Calculated properties

## fluorine-terminated rutile SnO₂(110) at 9.3 F nm⁻², reaction Sn(CH3)3* + F* + Al(CH3)3(g) → Sn(CH3)4* + AlF(CH3)2(g) at a top Sn atom (originally bonded to 5 O and 1 F), surface area of 1.29 nm² per cell
RPBE//r2SCAN+rVV10 results
remark: not checked against measurements; a state may be metastable; sensitive to the slab's thickness; the last uptake includes an O atom's return to its site
reaction energy of the ligand's uptake: 0.22 eV